Simulation summary

| Formula | Space group | Method | Energy relative to the composition-weighted average of ZnSe and ZnS in their F-43m forms [meV/atom] |
|---|---|---|---|
| ordered ZnSe0.5S0.5 | P-4m2 | Stillinger-Weber (force field) | 10.14 |